Simulation summary

Q: What does MACE-MPA-0 (machine-learned potential) give for GaIn₃S₂Te₂ (F222, No. 22)?
A: The atomic volume is 29.6 A^3/atom.

Q: What does r²SCAN+rVV10 give for Pt₂S₂Se₄Ti (P3m1, No. 156) (pressurized to 0.5 GPa)?
A: The unit-cell parameter a is 3.619 angstrom, the c-axis length is 16.28 angstrom, the theoretical density is 7.356 g/cm³ and the average distance from each atom to its closest neighbor is 2.473 angstrom.

Task: estimate the r²SCAN+D3(BJ) result for As₇BiO₁₂ (P1, No. 1) (remark: doubtful).
Answer: hole effective mass (harmonic mean over directions) 2.736 mₑ

Q: What does HSE06 hybrid DFT give for Cu₂LaO₄Sc (P3̄m1, No. 164)?
A: The computed energy band gap is 3.62 eV.